Calculated properties

barium titanate in Pm, #6, neutral V_O (next to 1 Ti), 30-atom cell; DFT (PBEsol) (remark: doubtful: the moment doesn't fit the electron count, so bands are partly filled on this k-mesh); total spin magnetic moment of the cell 1.152 Bohr magnetons; max. atomic spin moment ms 0.090 Bohr magnetons
boron arsenide in I-4m2, #119, neutral B_As, under -0.8% of biaxial strain in the (001) plane, 32-atom cell; DFT (PBE) (remark: doubtful); total spin magnetic moment of the cell 0.332 Bohr magnetons; max. atomic spin moment ms 0.010 Bohr magnetons
PdCu2O4 in C2/c, neutral Pd vacancy, 28-atom cell; LDA+U (remark: doubtful); total spin magnetic moment of the cell 0.211 Bohr magnetons; max. atomic spin moment ms 0.034 Bohr magnetons
ordered Ge0.25Si0.75O2 in P2/m, #10, neutral V_Ge, 48-atom cell; DFT (PBEsol) (remark: doubtful: the moment doesn't fit the electron count, so bands are partly filled on this k-mesh); total spin magnetic moment of the cell 2.973 Bohr magnetons; max. atomic spin moment ms 0.299 Bohr magnetons
GeSi2N4 in Pm, #6, neutral V_N (site 6 of 8), 28-atom cell; DFT (PBE) (remark: doubtful: the moment doesn't fit the electron count, so bands are partly filled on this k-mesh); total spin magnetic moment of the cell 0.500 Bohr magnetons; max. atomic spin moment ms 0.292 Bohr magnetons
Y2InGaAl2N6 in P1, neutral N vacancy (site 1 of 6), 36-atom cell; DFT (PBE); total spin magnetic moment of the cell 1 Bohr magnetons; max. atomic spin moment ms 0.053 Bohr magnetons
Li2GeTeO6 in R3, #146, neutral V_Te, 40-atom cell; DFT (LDA); total spin magnetic moment of the cell 6 Bohr magnetons; max. atomic spin moment ms 0.450 Bohr magnetons
InGaSeTe in P3m1, #156, Ge_Ga (next to 1 In and 3 Te), 1 in 8; PBE+D3(BJ) (remark: doubtful: the moment doesn't fit the electron count, so bands are partly filled on this k-mesh); total spin magnetic moment of the cell 0.556 Bohr magnetons; max. atomic spin moment ms 0.054 Bohr magnetons
sodium hydride in I4/mmm, #139, neutral H_i, under +1% of biaxial strain in the (001) plane, 32-atom cell; DFT (LDA); total spin magnetic moment of the cell 1 Bohr magnetons; max. atomic spin moment ms 0.220 Bohr magnetons
wurtzite indium nitride, neutral V_In, 36-atom cell; PBEsol+D3; total spin magnetic moment of the cell 2.991 Bohr magnetons; max. atomic spin moment ms 0.609 Bohr magnetons
ordered LiCl0.5Br0.5 in P4/mmm, #123, Mg_Li (next to 2 Br and 4 Cl), 1 in 16; DFT (PBEsol); total spin magnetic moment of the cell 0.948 Bohr magnetons; max. atomic spin moment ms 0.183 Bohr magnetons
ordered Sr0.25Ca0.75F2 in Pm-3m, #221, O_F, 6.25% O; DFT (PBEsol); total spin magnetic moment of the cell 1 Bohr magnetons; max. atomic spin moment ms 0.825 Bohr magnetons
ordered AlP0.8As0.2 in R3m, #160, S_P (site 1 of 4), 1 in 12; HSEsol (remark: doubtful); total spin magnetic moment of the cell 0.500 Bohr magnetons; max. atomic spin moment ms 0.015 Bohr magnetons
copper chromium disulfide in R3m, #160, neutral S_Cu, under +3% of biaxial strain in the (0001) plane, 28-atom cell; DFT (PBEsol); total spin magnetic moment of the cell 20 Bohr magnetons; max. atomic spin moment ms 2.869 Bohr magnetons
α-bismuth arsenate, neutral H_i, 24-atom cell; WC; total spin magnetic moment of the cell 1 Bohr magnetons; max. atomic spin moment ms 0.301 Bohr magnetons
ordered Mg0.2Zn0.8O in Imm2, #44, Fe_Zn (site 2 of 2), 25% Fe; DFT (PBEsol) (remark: doubtful: the moment doesn't fit the electron count, so bands are partly filled on this k-mesh); total spin magnetic moment of the cell 4.16 Bohr magnetons; max. atomic spin moment ms 3.544 Bohr magnetons
Ga2S2Te in I41md, #109, Hg_Ga, 1 in 12; PBE+D3; total spin magnetic moment of the cell 0.998 Bohr magnetons; max. atomic spin moment ms 0.201 Bohr magnetons
SnGe2SiO8 in C2/m, #12, Cl_O (next to 2 Ge and 1 Si), 12.5% Cl; DFT (r2SCAN) (remark: doubtful); total spin magnetic moment of the cell 0.104 Bohr magnetons; max. atomic spin moment ms 0.041 Bohr magnetons
ordered Ge0.5Si2.5N4 in I-4, #82, Al_Si (site 2 of 2), 10% Al; MS2; total spin magnetic moment of the cell 1 Bohr magnetons; max. atomic spin moment ms 0.071 Bohr magnetons
WMoS2Se2 in P3m1, Cl substituting for Se (site 1 of 4), 8.33% Cl; PBE+D3(BJ) (remark: doubtful); total spin magnetic moment of the cell 0.076 Bohr magnetons; max. atomic spin moment ms 0.011 Bohr magnetons
SnSe2, Bi substituting for Sn in a sheet, 25% Bi; DFT (LDA) (remark: doubtful); total spin magnetic moment of the cell 0.124 Bohr magnetons; max. atomic spin moment ms 0.021 Bohr magnetons
ordered Ga0.2Al0.8N in R3m, #160, O_N (site 1 of 5), 20% O; DFT (r2SCAN) (remark: doubtful: the moment doesn't fit the electron count, so bands are partly filled on this k-mesh); total spin magnetic moment of the cell 0.532 Bohr magnetons; max. atomic spin moment ms 0.151 Bohr magnetons
wurtzite gallium nitride, Fe_Ga, 1 in 24; DFT (PBEsol); total spin magnetic moment of the cell 5 Bohr magnetons; max. atomic spin moment ms 3.400 Bohr magnetons
Al2GaN3 in P3m1, #156, Mg_Al (site 1 of 4), 1 in 16; r²SCAN+rVV10 (remark: doubtful: the moment doesn't fit the electron count, so bands are partly filled on this k-mesh); total spin magnetic moment of the cell 0.723 Bohr magnetons; max. atomic spin moment ms 0.133 Bohr magnetons
TiSnS2Se2 in P3m1, #156, As_S (next to 3 Sn), 1 in 8; rev-vdW-DF2 (remark: doubtful: the moment doesn't fit the electron count, so bands are partly filled on this k-mesh); total spin magnetic moment of the cell 0.637 Bohr magnetons; max. atomic spin moment ms 0.101 Bohr magnetons
ordered Sc0.5In0.5N in Pmmn, #59, neutral V_In, 32-atom cell; DFT (r2SCAN) (remark: doubtful: the moment doesn't fit the electron count, so bands are partly filled on this k-mesh); total spin magnetic moment of the cell 2.652 Bohr magnetons; max. atomic spin moment ms 0.236 Bohr magnetons
TaNbO5 in Pmm2, #25, neutral O_i, 28-atom cell; DFT (PBE); total spin magnetic moment of the cell 2 Bohr magnetons; max. atomic spin moment ms 1.209 Bohr magnetons
ScGaO3 in R-3, #148, Sn_Sc, 1 in 8; DFT (PBE); total spin magnetic moment of the cell 0.924 Bohr magnetons; max. atomic spin moment ms 0.292 Bohr magnetons
SiCO4 in C2221, N substituting for O (site 1 of 2), 12.5% N; DFT (PBE); total spin magnetic moment of the cell 1 Bohr magnetons; max. atomic spin moment ms 0.555 Bohr magnetons
Al2BAs3 in P3m1, neutral As-on-Al antisite (site 2 of 2), 24-atom cell; PBE+D4 (remark: doubtful); total spin magnetic moment of the cell 0.228 Bohr magnetons; max. atomic spin moment ms 0.070 Bohr magnetons
Ge2SiN4 in Pm, C substituting for N (site 3 of 8), 1 in 16; DFT (PBEsol); total spin magnetic moment of the cell 1 Bohr magnetons; max. atomic spin moment ms 0.409 Bohr magnetons
WMo2S6 in Cm, #8, neutral V_Mo (site 2 of 2), 27-atom cell; DFT (PBE) (remark: doubtful: the moment doesn't fit the electron count, so bands are partly filled on this k-mesh); total spin magnetic moment of the cell 0.508 Bohr magnetons; max. atomic spin moment ms 0.062 Bohr magnetons